Q: What does PBEsol on HSE06 geometries give for a missing aluminum atom (VAl) in θ-Al₂O₃ (C2/m) (charge +2, spin 3/2, on the Al site with 4 O at a mean 1.77 Å, about C1 symmetry, nucleus: O with 3 Al at 1.80 to 1.96 Å, 2.98 Å from the atom with the most spin) (remark: a lower, rearranged state exists; the state is in doubt; the ground state is unsure)?
A: The isotropic ¹⁷O HFCC is -7.01 MHz, the A_dip(¹⁷O) (A∥ = A_iso + 2A_dip) is -21.9 MHz, the electric quadrupole interaction constant eQV_zz/h of O-17 is -4.87 MHz and the Voronoi spin population of the atom is 0.415 electrons.

Q: What does HSE06 give for Ge on Zr's site in monoclinic ZrO2 (P21/c) (charge +1, spin 1/2, about C1 symmetry, nucleus: O with 3 Zr at 2.14 to 2.21 Å, with the most spin)?
A: The isotropic ¹⁷O HFCC is -49.7 MHz, the A_dip(¹⁷O) (A∥ = A_iso + 2A_dip) is -118 MHz, the electric quadrupole interaction constant eQV_zz/h of O-17 is -12.6 MHz, the electric field gradient asymmetry parameter is 0.06, the Voronoi spin population of the atom is 0.766 electrons and the net s-electron spin within the atom's projector augmented-wave sphere is 0.012 electrons.

Q: What does DD-PBE0 on HSE06 geometries give for iron at an interstitial site (Feᵢ) in alpha-quartz SiO₂ (charge +2, spin 2, about C1 symmetry, nucleus: O with 2 Si at 1.65 to 1.68 Å and 1 Fe at 2.21 Å, 2.21 Å from the atom with the most spin)?
A: The isotropic ¹⁷O HFCC is -8.55 MHz, the A_dip(¹⁷O) (A∥ = A_iso + 2A_dip) is -1.60 MHz, the electric quadrupole interaction constant eQV_zz/h of O-17 is 4.87 MHz and the Voronoi spin population of the atom is 0.029 electrons.

Task: estimate the r2SCAN on HSE06 geometries result for Ni on Hf's site in monoclinic HfO2 (P21/c) (charge -2, spin 1, about C1 symmetry, nucleus: O with 3 Hf at 2.10 to 2.18 Å and 1 Ni at 2.29 Å, 2.29 Å from the atom with the most spin) (remark: in a test radical the isotropic part was over 25% off the all-electron value).
Answer: isotropic ¹⁷O HFCC -12.7 MHz and A_dip(¹⁷O) (A∥ = A_iso + 2A_dip) -2.85 MHz

Q: What does r2SCAN on HSE06 geometries give for nitrogen at an interstitial site (Nᵢ) in beta-Ga₂O₃ (charge 0, spin 1/2, about C1 symmetry, nucleus: O with 3 Ga at 1.83 to 1.95 Å, 2.74 Å from the atom with the most spin) (remark: in a test radical the isotropic part was over 25% off the all-electron value)?
A: The isotropic ¹⁷O HFCC is -8.74 MHz and the A_dip(¹⁷O) (A∥ = A_iso + 2A_dip) is -2.49 MHz.

Task: estimate the DD-PBE0 on HSE06 geometries result for lanthanum incorporated on the hafnium sublattice (LaHf) in HfZrO₄ (Pc) (polar orthorhombic phase, Hf and Zr in alternate (001) planes, charge +1, spin 1, about C1 symmetry, nucleus: O with 1 O at 2.08 Å, 1 Hf at 2.11 Å, 1 Zr at 2.12 Å and 1 La at 2.32 Å, 5.25 Å from the atom with the most spin) (remark: a lower, rearranged state exists; the defect's images may have set the spin's place).
Answer: isotropic ¹⁷O HFCC -26.9 MHz, A_dip(¹⁷O) (A∥ = A_iso + 2A_dip) -42.9 MHz, electric quadrupole interaction constant eQV_zz/h of O-17 -8.82 MHz and Voronoi spin population of the atom 0.523 electrons